| crystal | symmetry | theory | remark | ΔE_mix vs. I41/amd BaCu2O2 and I41/amd BaAg2O2 [meV per atom] |
|---|---|---|---|---|
| BaCuAgO2 | C2/c | HSE | doubtful: it includes the strain energy of another functional's geometry | -8.664 |